1. ZnGaAlS4 [I-4]: PET-OMAD-S (machine-learned potential) volume 20.4 Å³/atom
2. InAu2Sb [R-3m]: DFT-PBEsol volume 22.2 Å³/atom